PBEsol gives LiZnBO3 in P-1 an electron effective mass of 0.53 m_e. GLLB-SC predicts that PbSnSSe in R3m (remark: doubtful: the gap is so narrow that the bands may be inverted) has an electron effective mass of 0.11 m_e. mBEEF predicts that LuGaSe2 in Pm has an electron effective mass of 0.15 m_e. WC predicts that BaMg2SbBi in P3m1 (remark: doubtful) has an electron effective mass of 0.09 m_e. PBEsol predicts that CsKAg2ZrS4 in P2 has an electron effective mass of 0.38 m_e. PBEsol gives Zn2SnSiP4 in I-4 an electron effective mass of 0.39 m_e. TPSS gives Hf3SnS8 in P2 an electron effective mass of 0.60 m_e. r2SCAN+SOC predicts that Hf2Zr2S3Se5 in P3m1 has an electron effective mass of 0.52 m_e. HISS gives LiSrCuCl6 in P312 an electron effective mass of 2.20 m_e. EV93 predicts that KMgBN2 in I-4m2 has an electron effective mass of 0.48 m_e. r2SCAN gives Ba4SSe3 in Pmmm (remark: doubtful) an electron effective mass of 0.43 m_e. WC gives Cs3RbBr3I in Amm2 an electron effective mass of 0.37 m_e.